According to DFT-PBEsol, Te substituting for Sb (site 1 of 7) in Ga4Al3Sb7 in Cm (1 in 21) (remark: doubtful) has an energy of substitution of 0.12 eV.
According to DFT-r2SCAN, the In_Hg defect in KHgSb in P-6m2, No. 187 (site fraction 1/8) (remark: doubtful: it includes the strain energy of another functional's geometry) has an energy of substitution of 0.48 eV.
At the DFT (LDA) level, the Zn_In defect in Sc2InN3 in P-3m1, No. 164 (biaxially strained by +3% in the (0001) plane ({111} in cubic notation), substituted fraction 1/4) shows an energy of substitution of 1.15 eV.
According to rev-vdW-DF2, the B_C defect (next to 3 Ti and 3 Zr) in TiZrCN in R3m, No. 160 (site fraction 1/8) (remark: doubtful: it includes the strain energy of another functional's geometry) has an energy of substitution of 1.04 eV.
According to DFT-PBEsol, Hg substituting for Cd in CdAl2Se4 in I41/amd (1 in 4) has an energy of substitution of 0.71 eV.
At the rev-vdW-DF2 level, S substituting for Se (next to 3 Mo) in WMoSe2Te2 in P3m1 (1 in 8) shows an energy of substitution of -0.44 eV.
According to DFT-PBE, the P_Te defect (next to 2 Pd and 1 Pt) in PtPdTe2Se2 in Pm, No. 6 (site fraction 1/8) has an energy of substitution of 0.46 eV.
According to DFT-r2SCAN, the Zr_Ti defect in NaTiO2 in R3m, No. 160 (site fraction 1/7) has an energy of substitution of -0.12 eV.
According to PET-OMAD-S (machine-learned potential), the Sn_Sb defect (site 1 of 2) in Ga3AsSb2 in P3m1, No. 156 (biaxially strained by +3% in the (0001) plane ({111} in cubic notation), substituted fraction 1/8) has an energy of substitution of 0.70 eV.
At the DFT-PBEsol level, the S_C defect in Ti2CrCN2 in P-3m1, No. 164 (site fraction 1/4) shows an energy of substitution of 0.61 eV.
At the PBE+D3(BJ) level, the Bi_W defect in NbWS2Se2 in P-6m2, No. 187 (site fraction 1/4) shows an energy of substitution of 4.30 eV.
According to PBE+D3(BJ), the Cl_Se defect in HfSnS3Se in P3m1, No. 156 (site fraction 1/4) has an energy of substitution of -0.61 eV.
According to MACE-MPA-0 (machine-learned potential), the Bi_Nb defect (site 1 of 2) in TaNbN2 in P-6m2, No. 187 (site fraction 1/12) has an energy of substitution of 5.83 eV.
At the PET-OMat-S (machine-learned potential) level, Si substituting for Ga (site 1 of 3) in InGa3N4 in P3m1 (1 in 12) shows an energy of substitution of -0.96 eV.
At the DFT-r2SCAN level, the Cd_Zn defect in hcp Zn (site fraction 1/36) (remark: doubtful) shows an energy of substitution of 0.83 eV.
According to DFT-PBE, the Bi_Te defect (site 1 of 4) in Cd5SeTe4 in R3m, No. 160 (site fraction 1/16) has an energy of substitution of 1.78 eV.
At the DFT-PBE level, the As_P defect in filled skutterudite LaOs4P12 in Im-3, No. 204 (site fraction 1/24) (remark: doubtful: it includes the strain energy of another functional's geometry) shows an energy of substitution of 0.63 eV.
At the r²SCAN+D3(BJ) level, the In_Ga defect (next to 3 As and 1 P) in GaAlPAs in P3m1, No. 156 (site fraction 1/8) (remark: doubtful: it includes the strain energy of another functional's geometry) shows an energy of substitution of 0.51 eV.
At the r²SCAN+D4 level, Cs substituting for K in K2Na3Br5 in I4/mmm (1 in 10) (remark: doubtful: it includes the strain energy of another functional's geometry) shows an energy of substitution of 0.41 eV.
According to DFT-PBE, Zn substituting for B in Mg3BN3 in P63/mmc (1 in 8) has an energy of substitution of 3.61 eV.
At the DFT-PBEsol level, the N_C defect (site 2 of 2) in Si4C3Ge in P-4m2, No. 115 (site fraction 1/12) shows an energy of substitution of -0.35 eV.
At the DFT-r2SCAN level, the C_N defect in TiN (site fraction 1/16) shows an energy of substitution of 1.54 eV.
According to DFT-r2SCAN, I substituting for Se in Cu3SbSe4 in I-42m (1 in 16) (remark: doubtful: it includes the strain energy of another functional's geometry) has an energy of substitution of 0.35 eV.
At the DFT-PBEsol level, Ga substituting for Sn in ZnSnSb2 in I-42d (1 in 8) shows an energy of substitution of -0.12 eV.